We ran DFT-LDA on BaLaH₅ [C2/c] (remark: doubtful: it includes the strain energy of another functional's geometry) and found that its formation energy is -0.57 eV per atom.

When Hg₅S₂SeTe₂ [R3m] is calculated with r²SCAN+D3(BJ)-ATM, the formation energy is -0.19 eV per atom.

We ran AM05 on ZrMnCo₃Cu [R3m] (remark: doubtful: it includes the strain energy of another functional's geometry) and found that its formation energy is -0.13 eV per atom.

When BaGeP₂S₈ [C2/m] is calculated with TM, the formation energy is -0.59 eV per atom.